Calculated properties

1. gaseous Se(iPr)⁺, triplet, cation of: isopropylselenium: r²SCAN-D4//ωB97X-D3(BJ) (remark: the singlet is spin-contaminated, so the true gap is probably about twice this) S–T gap E_singlet − E_triplet (without ZPVE) 0.34 eV